Simulation summary

compound	system	method	remark	average adsorption energy per adsorbate at a coverage of 2.9 nm⁻² (negative if bound) [eV]
layer of ethylbenzene adsorbed on the Mo(110) surface	1.75 nm² cell, PhEt: ethylbenzene	optB88-vdW//rev-vdW-DF2	not checked against measurements; a forced packing, past saturation	-1.80